Relaxed structures from a DFT study of GaMe3 adsorbed on InP(100)-(2×2), ending in P dimers with one H each

They can include metastable forms and reference structures, such as a clean host or a free molecule. Learned potentials proposed many of the starting structures, and made any amorphous part.

A slab (C3GaH17In32P40), relaxed in r2SCAN+rVV10 with the first 36 atoms held:
93
Lattice="11.7716 0 0 0 11.7716 0 0 0 35" pbc="T T F"
H 9.888 3.954 5
H 4.827 4.875 5
H 4.002 9.84 5
H 10.713 10.761 5
P 0.841 0.858 5.992
P 7.988 2.084 5.992
P 6.727 6.744 5.992
P 2.102 7.97 5.992
P 9.548 3.659 6.342
P 5.167 5.169 6.342
P 3.662 9.545 6.342
P 11.052 11.055 6.342
In 8.865 0.208 7.516
In 11.735 2.735 7.516
In 6.096 2.969 7.502
In 8.619 5.86 7.502
In 2.979 6.093 7.516
In 5.849 8.621 7.516
In 0.21 8.854 7.502
In 2.733 11.746 7.502
P 4.414 1.472 8.81
P 10.3 7.357 8.81
P 1.472 4.414 8.851
P 7.357 10.3 8.851
P 7.357 4.414 9.139
P 1.472 10.3 9.139
P 10.3 1.472 9.177
P 4.414 7.357 9.177
In 0 0 10.48
In 5.886 0 10.48
In 2.943 2.943 10.48
In 8.829 2.943 10.48
In 0 5.886 10.48
In 5.886 5.886 10.48
In 2.943 8.829 10.48
In 8.829 8.829 10.48
P 7.29 1.522 11.949
P 4.468 4.343 11.946
P 10.251 4.482 11.946
P 4.361 10.371 11.947
P 1.541 1.417 11.963
P 7.43 7.302 11.96
P 1.397 7.414 11.951
P 10.354 10.232 11.951
In 2.924 5.862 13.238
In 5.897 8.851 13.246
In 0.003 2.958 13.26
In 8.828 11.763 13.251
In 2.971 0.004 13.596
In 5.864 2.928 13.579
In 8.859 5.887 13.59
In 11.75 8.822 13.591
P 10.279 1.493 14.637
P 4.395 7.365 14.598
P 1.471 4.415 14.666
P 7.359 10.31 14.659
P 7.365 4.394 15.114
P 1.468 10.3 15.139
P 4.424 1.47 15.181
P 10.318 7.343 15.183
In 11.705 0.263 16.336
In 5.783 6.074 16.278
In 2.998 8.566 16.343
In 8.645 8.934 16.348
In 8.894 2.715 16.404
In 2.696 3.001 16.374
In 0.261 5.807 16.406
In 6.158 11.723 16.386
P 3.671 5.161 17.532
P 5.143 9.564 17.524
P 9.568 11.07 17.547
P 11.071 3.643 17.559
P 6.701 7.983 17.709
P 8 0.849 17.923
P 0.858 2.076 17.892
P 2.125 6.732 17.909
H 8.534 5.361 18.163
H 7.001 4.626 18.69
H 10.743 3.955 18.898
H 4.055 4.858 18.86
H 4.862 9.799 18.891
H 9.905 10.721 18.875
C 7.877 5.194 19.025
H 9.731 8.012 19.58
H 8.418 4.564 19.738
Ga 7.399 6.936 19.907
H 4.881 6.663 20.444
C 8.977 8.04 20.374
H 8.704 9.082 20.55
C 5.76 6.99 21.005
H 9.452 7.665 21.285
H 5.563 7.996 21.381
H 5.863 6.331 21.871

A slab (C3GaH17In32P40), relaxed in r2SCAN+rVV10 with the first 36 atoms held:
93
Lattice="11.7716 0 0 0 11.7716 0 0 0 35" pbc="T T F"
H 9.888 3.954 5
H 4.827 4.875 5
H 4.002 9.84 5
H 10.713 10.761 5
P 0.841 0.858 5.992
P 7.988 2.084 5.992
P 6.727 6.744 5.992
P 2.102 7.97 5.992
P 9.548 3.659 6.342
P 5.167 5.169 6.342
P 3.662 9.545 6.342
P 11.052 11.055 6.342
In 8.865 0.208 7.516
In 11.735 2.735 7.516
In 6.096 2.969 7.502
In 8.619 5.86 7.502
In 2.979 6.093 7.516
In 5.849 8.621 7.516
In 0.21 8.854 7.502
In 2.733 11.746 7.502
P 4.414 1.472 8.81
P 10.3 7.357 8.81
P 1.472 4.414 8.851
P 7.357 10.3 8.851
P 7.357 4.414 9.139
P 1.472 10.3 9.139
P 10.3 1.472 9.177
P 4.414 7.357 9.177
In 0 0 10.48
In 5.886 0 10.48
In 2.943 2.943 10.48
In 8.829 2.943 10.48
In 0 5.886 10.48
In 5.886 5.886 10.48
In 2.943 8.829 10.48
In 8.829 8.829 10.48
P 7.29 1.522 11.95
P 4.468 4.343 11.946
P 10.251 4.482 11.946
P 4.36 10.372 11.947
P 1.541 1.417 11.963
P 7.43 7.303 11.96
P 1.397 7.413 11.951
P 10.354 10.231 11.951
In 2.924 5.862 13.238
In 5.896 8.851 13.246
In 0.004 2.959 13.259
In 8.828 11.763 13.252
In 2.97 0.004 13.597
In 5.863 2.926 13.579
In 8.859 5.887 13.589
In 11.751 8.822 13.591
P 10.279 1.493 14.637
P 4.395 7.365 14.599
P 1.47 4.416 14.667
P 7.357 10.31 14.659
P 7.365 4.394 15.112
P 1.469 10.3 15.14
P 4.423 1.47 15.183
P 10.318 7.344 15.182
In 11.706 0.264 16.336
In 5.783 6.073 16.278
In 2.999 8.565 16.345
In 8.646 8.933 16.346
In 8.893 2.714 16.403
In 2.695 3.002 16.375
In 0.261 5.808 16.406
In 6.157 11.722 16.388
P 3.672 5.16 17.535
P 5.146 9.56 17.529
P 9.569 11.069 17.543
P 11.067 3.647 17.56
P 6.705 7.98 17.711
P 8.001 0.848 17.923
P 0.853 2.079 17.893
P 2.125 6.731 17.91
H 8.471 5.274 18.131
H 6.922 4.605 18.692
H 10.739 3.962 18.898
H 4.056 4.858 18.863
H 4.862 9.798 18.895
H 9.909 10.719 18.87
C 7.825 5.138 19.007
H 9.795 7.901 19.416
H 8.355 4.49 19.712
Ga 7.45 6.906 19.885
C 9.104 7.931 20.265
H 8.89 8.977 20.497
H 4.963 6.712 20.565
C 5.876 7.043 21.064
H 9.628 7.503 21.124
H 5.721 8.069 21.404
H 6.013 6.42 21.952

A slab (C3GaH17In32P40), relaxed in r2SCAN+rVV10 with the first 36 atoms held:
93
Lattice="11.7716 0 0 0 11.7716 0 0 0 35" pbc="T T F"
H 9.888 3.954 5
H 4.827 4.875 5
H 4.002 9.84 5
H 10.713 10.761 5
P 0.841 0.858 5.992
P 7.988 2.084 5.992
P 6.727 6.744 5.992
P 2.102 7.97 5.992
P 9.548 3.659 6.342
P 5.167 5.169 6.342
P 3.662 9.545 6.342
P 11.052 11.055 6.342
In 8.865 0.208 7.516
In 11.735 2.735 7.516
In 6.096 2.969 7.502
In 8.619 5.86 7.502
In 2.979 6.093 7.516
In 5.849 8.621 7.516
In 0.21 8.854 7.502
In 2.733 11.746 7.502
P 4.414 1.472 8.81
P 10.3 7.357 8.81
P 1.472 4.414 8.851
P 7.357 10.3 8.851
P 7.357 4.414 9.139
P 1.472 10.3 9.139
P 10.3 1.472 9.177
P 4.414 7.357 9.177
In 0 0 10.48
In 5.886 0 10.48
In 2.943 2.943 10.48
In 8.829 2.943 10.48
In 0 5.886 10.48
In 5.886 5.886 10.48
In 2.943 8.829 10.48
In 8.829 8.829 10.48
P 7.29 1.522 11.949
P 4.468 4.343 11.946
P 10.251 4.482 11.946
P 4.361 10.372 11.947
P 1.541 1.417 11.963
P 7.43 7.302 11.959
P 1.397 7.414 11.951
P 10.354 10.232 11.951
In 2.924 5.863 13.238
In 5.897 8.851 13.246
In 0.004 2.959 13.26
In 8.828 11.763 13.251
In 2.971 0.004 13.597
In 5.863 2.927 13.579
In 8.86 5.887 13.589
In 11.75 8.822 13.591
P 10.28 1.493 14.636
P 4.396 7.366 14.598
P 1.472 4.416 14.668
P 7.359 10.31 14.659
P 7.365 4.394 15.112
P 1.469 10.3 15.139
P 4.424 1.47 15.183
P 10.319 7.343 15.182
In 11.705 0.263 16.335
In 5.783 6.073 16.277
In 3 8.566 16.344
In 8.646 8.933 16.347
In 8.894 2.715 16.402
In 2.697 3.002 16.375
In 0.261 5.808 16.406
In 6.158 11.722 16.387
P 3.671 5.162 17.533
P 5.147 9.561 17.527
P 9.569 11.069 17.544
P 11.07 3.644 17.558
P 6.704 7.979 17.71
P 8.001 0.848 17.923
P 0.857 2.077 17.892
P 2.124 6.733 17.909
H 8.495 5.307 18.134
H 6.951 4.62 18.692
H 10.743 3.955 18.897
H 4.056 4.862 18.861
H 4.864 9.796 18.893
H 9.909 10.721 18.872
C 7.85 5.16 19.009
H 9.788 7.943 19.453
H 8.385 4.514 19.712
Ga 7.448 6.921 19.892
C 9.077 7.981 20.285
H 4.953 6.701 20.536
H 8.84 9.029 20.485
C 5.857 7.033 21.052
H 9.589 7.585 21.167
H 5.689 8.053 21.403
H 5.986 6.399 21.933

A slab (C3GaH17In32P40), relaxed in r2SCAN+rVV10 with the first 36 atoms held:
93
Lattice="11.7716 0 0 0 11.7716 0 0 0 35" pbc="T T F"
H 9.888 3.954 5
H 4.827 4.875 5
H 4.002 9.84 5
H 10.713 10.761 5
P 0.841 0.858 5.992
P 7.988 2.084 5.992
P 6.727 6.744 5.992
P 2.102 7.97 5.992
P 9.548 3.659 6.342
P 5.167 5.169 6.342
P 3.662 9.545 6.342
P 11.052 11.055 6.342
In 8.865 0.208 7.516
In 11.735 2.735 7.516
In 6.096 2.969 7.502
In 8.619 5.86 7.502
In 2.979 6.093 7.516
In 5.849 8.621 7.516
In 0.21 8.854 7.502
In 2.733 11.746 7.502
P 4.414 1.472 8.81
P 10.3 7.357 8.81
P 1.472 4.414 8.851
P 7.357 10.3 8.851
P 7.357 4.414 9.139
P 1.472 10.3 9.139
P 10.3 1.472 9.177
P 4.414 7.357 9.177
In 0 0 10.48
In 5.886 0 10.48
In 2.943 2.943 10.48
In 8.829 2.943 10.48
In 0 5.886 10.48
In 5.886 5.886 10.48
In 2.943 8.829 10.48
In 8.829 8.829 10.48
P 1.539 1.422 11.95
P 4.468 4.344 11.947
P 10.35 10.234 11.946
P 4.361 10.372 11.946
P 7.288 1.526 11.963
P 10.246 4.484 11.951
P 7.432 7.301 11.951
P 1.398 7.413 11.96
In 2.932 5.864 13.246
In 5.905 8.853 13.237
In 0.002 2.953 13.252
In 8.826 11.758 13.26
In 2.965 0.017 13.579
In 5.858 2.94 13.596
In 8.851 5.894 13.592
In 11.741 8.828 13.589
P 10.322 1.451 14.638
P 4.434 7.349 14.597
P 1.47 4.407 14.661
P 7.358 10.301 14.666
P 7.36 4.416 15.139
P 1.464 10.322 15.112
P 4.405 1.475 15.181
P 10.282 7.373 15.184
In 8.896 2.682 16.336
In 0.185 5.783 16.349
In 5.831 6.151 16.344
In 3.046 8.642 16.276
In 11.707 0.229 16.405
In 2.672 2.994 16.387
In 8.567 8.91 16.406
In 6.133 11.715 16.372
P 11.034 3.647 17.548
P 3.686 5.154 17.526
P 5.158 9.557 17.53
P 9.529 11.074 17.559
P 2.128 6.735 17.711
P 7.97 0.869 17.891
P 0.829 2.096 17.924
P 6.704 7.986 17.909
H 0.296 9.358 18.142
H 1.828 10.108 18.651
H 10.696 3.995 18.877
H 3.969 4.918 18.893
H 4.774 9.862 18.857
H 9.855 10.762 18.898
C 0.957 9.54 18.998
H 10.893 6.72 19.608
H 0.416 10.177 19.705
Ga 1.448 7.812 19.902
C 11.65 6.712 20.399
H 3.979 8.045 20.398
H 0.157 5.673 20.593
C 3.096 7.788 20.988
H 11.177 7.101 21.304
H 3.267 6.809 21.438
H 3.021 8.516 21.801

A slab (C3GaH17In32P40), relaxed in r2SCAN+rVV10 with the first 36 atoms held:
93
Lattice="11.7716 0 0 0 11.7716 0 0 0 35" pbc="T T F"
H 9.888 3.954 5
H 4.827 4.875 5
H 4.002 9.84 5
H 10.713 10.761 5
P 0.841 0.858 5.992
P 7.988 2.084 5.992
P 6.727 6.744 5.992
P 2.102 7.97 5.992
P 9.548 3.659 6.342
P 5.167 5.169 6.342
P 3.662 9.545 6.342
P 11.052 11.055 6.342
In 8.865 0.208 7.516
In 11.735 2.735 7.516
In 6.096 2.969 7.502
In 8.619 5.86 7.502
In 2.979 6.093 7.516
In 5.849 8.621 7.516
In 0.21 8.854 7.502
In 2.733 11.746 7.502
P 4.414 1.472 8.81
P 10.3 7.357 8.81
P 1.472 4.414 8.851
P 7.357 10.3 8.851
P 7.357 4.414 9.139
P 1.472 10.3 9.139
P 10.3 1.472 9.177
P 4.414 7.357 9.177
In 0 0 10.48
In 5.886 0 10.48
In 2.943 2.943 10.48
In 8.829 2.943 10.48
In 0 5.886 10.48
In 5.886 5.886 10.48
In 2.943 8.829 10.48
In 8.829 8.829 10.48
P 4.469 4.344 11.947
P 10.246 4.485 11.946
P 10.354 10.23 11.945
P 4.362 10.37 11.946
P 1.542 1.417 11.956
P 7.286 1.526 11.959
P 7.429 7.302 11.957
P 1.402 7.411 11.957
In 0.008 2.963 13.246
In 2.936 5.865 13.249
In 5.895 8.848 13.247
In 8.821 11.751 13.247
In 2.968 0.003 13.589
In 5.859 2.938 13.594
In 8.86 5.895 13.591
In 11.745 8.823 13.589
P 10.304 1.468 14.615
P 4.412 7.362 14.615
P 1.468 4.417 14.662
P 7.362 10.296 14.664
P 7.36 4.418 15.132
P 1.472 10.298 15.13
P 4.411 1.469 15.179
P 10.304 7.359 15.182
In 11.715 0.254 16.344
In 8.902 2.698 16.334
In 5.821 6.142 16.336
In 2.686 3.005 16.373
In 0.255 5.822 16.39
In 3.009 8.576 16.35
In 8.572 8.884 16.387
In 6.131 11.702 16.37
P 11.045 3.662 17.53
P 3.682 5.156 17.515
P 5.155 9.547 17.53
P 9.539 11.075 17.519
P 7.983 0.864 17.878
P 0.83 2.095 17.894
P 2.131 6.72 17.894
P 6.71 7.98 17.898
H 1.006 9.798 18.211
H 10.498 7.484 18.298
H 10.695 3.974 18.865
H 4.032 4.839 18.85
H 4.81 9.866 18.865
H 9.87 10.802 18.877
C 0.992 9.978 19.291
C 10.435 7.516 19.39
H 1.081 11.051 19.474
H 9.401 7.33 19.686
H 1.872 9.479 19.708
H 11.059 6.698 19.765
Ga 11.136 9.214 20.092
H 9.208 9.993 21.588
C 10.296 10.04 21.657
H 10.599 11.078 21.793
H 10.585 9.484 22.554

A slab (C3GaH17In32P40), relaxed in r2SCAN+rVV10 with the first 36 atoms held:
93
Lattice="11.7716 0 0 0 11.7716 0 0 0 35" pbc="T T F"
H 9.888 3.954 5
H 4.827 4.875 5
H 4.002 9.84 5
H 10.713 10.761 5
P 0.841 0.858 5.992
P 7.988 2.084 5.992
P 6.727 6.744 5.992
P 2.102 7.97 5.992
P 9.548 3.659 6.342
P 5.167 5.169 6.342
P 3.662 9.545 6.342
P 11.052 11.055 6.342
In 8.865 0.208 7.516
In 11.735 2.735 7.516
In 6.096 2.969 7.502
In 8.619 5.86 7.502
In 2.979 6.093 7.516
In 5.849 8.621 7.516
In 0.21 8.854 7.502
In 2.733 11.746 7.502
P 4.414 1.472 8.81
P 10.3 7.357 8.81
P 1.472 4.414 8.851
P 7.357 10.3 8.851
P 7.357 4.414 9.139
P 1.472 10.3 9.139
P 10.3 1.472 9.177
P 4.414 7.357 9.177
In 0 0 10.48
In 5.886 0 10.48
In 2.943 2.943 10.48
In 8.829 2.943 10.48
In 0 5.886 10.48
In 5.886 5.886 10.48
In 2.943 8.829 10.48
In 8.829 8.829 10.48
P 4.473 4.34 11.939
P 10.256 4.46 11.95
P 1.393 7.419 11.949
P 1.518 1.427 11.955
P 7.293 1.52 11.963
P 7.418 7.328 11.957
P 10.349 10.235 11.956
P 4.385 10.361 11.951
In 2.933 5.868 13.218
In 11.738 2.918 13.3
In 5.941 8.893 13.302
In 8.819 11.754 13.27
In 2.955 0.001 13.545
In 8.86 5.904 13.545
In 5.861 2.934 13.584
In 11.744 8.822 13.599
P 1.465 4.416 14.631
P 4.416 7.365 14.582
P 10.284 1.411 14.722
P 7.42 10.32 14.77
P 4.37 1.474 15.13
P 7.353 4.456 15.081
P 1.501 10.3 15.102
P 10.298 7.325 15.152
In 8.913 2.808 16.328
In 2.676 3.014 16.342
In 0.261 5.825 16.346
In 5.813 6.152 16.303
In 3.006 8.566 16.304
In 11.72 0.151 16.423
In 6.019 11.689 16.367
In 8.676 8.878 16.463
P 11.079 3.665 17.533
P 3.665 5.175 17.499
P 5.15 9.509 17.53
P 10.07 10.544 17.844
P 7.512 1.334 17.865
P 0.853 2.093 17.872
P 2.111 6.739 17.865
P 6.716 7.956 17.872
H 5.774 3.065 18.041
H 10.926 9.706 18.603
C 6.37 2.494 18.756
H 4.01 4.864 18.836
H 10.733 3.98 18.868
H 4.8 9.823 18.865
H 5.696 1.933 19.405
H 6.944 3.19 19.369
Ga 8.799 0.056 19.478
H 10.782 1.688 19.932
H 7.101 9.891 19.885
C 9.946 1.29 20.505
C 7.573 10.661 20.492
H 9.351 2.126 20.883
H 6.793 11.263 20.966
H 8.136 10.165 21.286
H 10.351 0.756 21.368

A slab (C3GaH17In32P40), relaxed in r2SCAN+rVV10 with the first 36 atoms held:
93
Lattice="11.7716 0 0 0 11.7716 0 0 0 35" pbc="T T F"
H 9.888 3.954 5
H 4.827 4.875 5
H 4.002 9.84 5
H 10.713 10.761 5
P 0.841 0.858 5.992
P 7.988 2.084 5.992
P 6.727 6.744 5.992
P 2.102 7.97 5.992
P 9.548 3.659 6.342
P 5.167 5.169 6.342
P 3.662 9.545 6.342
P 11.052 11.055 6.342
In 8.865 0.208 7.516
In 11.735 2.735 7.516
In 6.096 2.969 7.502
In 8.619 5.86 7.502
In 2.979 6.093 7.516
In 5.849 8.621 7.516
In 0.21 8.854 7.502
In 2.733 11.746 7.502
P 4.414 1.472 8.81
P 10.3 7.357 8.81
P 1.472 4.414 8.851
P 7.357 10.3 8.851
P 7.357 4.414 9.139
P 1.472 10.3 9.139
P 10.3 1.472 9.177
P 4.414 7.357 9.177
In 0 0 10.48
In 5.886 0 10.48
In 2.943 2.943 10.48
In 8.829 2.943 10.48
In 0 5.886 10.48
In 5.886 5.886 10.48
In 2.943 8.829 10.48
In 8.829 8.829 10.48
P 7.436 7.295 11.949
P 10.345 10.255 11.95
P 4.357 10.374 11.939
P 1.536 1.423 11.962
P 7.311 1.516 11.955
P 4.444 4.354 11.951
P 10.252 4.479 11.956
P 1.412 7.387 11.956
In 5.897 8.846 13.218
In 8.862 0.025 13.299
In 0.01 2.961 13.27
In 2.888 5.821 13.302
In 5.875 2.942 13.546
In 11.74 8.81 13.545
In 2.969 0.009 13.584
In 8.857 5.893 13.599
P 4.414 7.349 14.581
P 7.365 10.298 14.631
P 10.317 1.532 14.722
P 1.409 4.395 14.769
P 4.46 1.468 15.13
P 7.329 4.414 15.103
P 1.477 10.258 15.08
P 10.303 7.389 15.152
In 11.688 0.134 16.326
In 5.823 6.147 16.305
In 3.017 8.563 16.302
In 8.568 8.889 16.346
In 6.154 11.7 16.342
In 8.883 2.791 16.425
In 2.81 3.026 16.367
In 0.154 5.836 16.462
P 3.678 5.206 17.531
P 5.165 9.539 17.498
P 9.524 11.048 17.532
P 10.533 4.169 17.846
P 7.979 0.849 17.873
P 1.318 1.606 17.862
P 2.113 6.759 17.87
P 6.719 7.975 17.865
H 3.053 11.643 18.031
H 9.678 5.008 18.605
C 2.462 0.444 18.749
H 4.819 9.85 18.836
H 4.026 4.892 18.866
H 9.871 10.732 18.867
H 3.14 1.003 19.395
H 1.889 11.521 19.365
Ga 0.038 2.887 19.478
H 9.841 1.236 19.928
H 1.691 4.86 19.891
C 10.66 1.659 20.509
C 1.275 4.048 20.486
H 11.26 0.842 20.918
H 2.098 3.455 20.894
H 0.735 4.489 21.328
H 10.228 2.206 21.351
